{"compound": "MnAu6Ag2", "space_group": "No. 12", "system": "+2.4% biaxial strain in (100), no Poisson relaxation", "method": "MGGAC", "DOS within ~0.2 eV of E_F [states/eV per atom]": 0.285, "spin polarization near the Fermi level [%]": 1.15, "maximum local spin moment [μ_B]": 4.333}